DFT results

At the r2SCAN meta-GGA level, TiFe5Al4 (P4/mmm, No. 123) shows a mean Bader charge (Ti) of 1.32 e, a mean Bader charge (Fe) of -1.50 e and a mean Bader charge (Al) of 1.54 e. At the r²SCAN+rVV10 level, La2YScSb4 (P2/m) shows a mean Bader charge (La) of 1.57 e, a mean Bader charge (Y) of 1.72 e, a mean Bader charge (Sc) of 1.61 e and a mean Bader charge (Sb) of -1.62 e. According to r2SCAN meta-GGA, K2PdHgH6 (Fm-3m, No. 225) has a mean Bader charge (K) of 0.83 e, a mean Bader charge (Pd) of 0.09 e, a mean Bader charge (Hg) of -0.07 e and a mean Bader charge (H) of -0.28 e. At the r2SCAN meta-GGA level, NbCo4Al5 (P4/mmm, No. 123) shows a mean Bader charge (Nb) of 0.04 e, a mean Bader charge (Co) of -2.12 e and a mean Bader charge (Al) of 1.69 e. According to r²SCAN+U, BaYbCo4O7 (Pna21, No. 33) has a mean Bader charge (Ba) of 1.60 e, a mean Bader charge (Yb) of 2.15 e, a mean Bader charge (Co) of 1.36 e and a mean Bader charge (O) of -1.31 e. According to r2SCAN meta-GGA, LaPdPtZn2 (Imm2, No. 44) has a mean Bader charge (La) of 1.58 e, a mean Bader charge (Pd) of -0.57 e, a mean Bader charge (Pt) of -1.22 e and a mean Bader charge (Zn) of 0.10 e. At the r2SCAN meta-GGA level, RuSbPo (P21/c, No. 14) shows a mean Bader charge (Ru) of -0.34 e, a mean Bader charge (Sb) of 0.24 e and a mean Bader charge (Po) of 0.10 e. At the r²SCAN+rVV10 level, (N2H6)(HPO3F)2 (C2/c) shows a mean Bader charge (N) of -0.85 e, a mean Bader charge (H) of 0.58 e, a mean Bader charge (P) of 3.90 e, a mean Bader charge (O) of -1.51 e and a mean Bader charge (F) of -0.84 e.